GGA-PBEsol run on α-cristobalite SiO2(101) with 4.9 single silanols per nm², band of the symmetric Mo-Cl stretch of Cl bonded to Mo (one mode per cell) at the reacting site after the step O-H* + MoCl5 → O-MoCl4* + HCl, 1.6 nm² cell (remark: not checked against measurements; the product may have lower forms; less sure, as it couples to atoms that were held) finished: IR intensity per cell with the field normal to the surface = 21 km/mol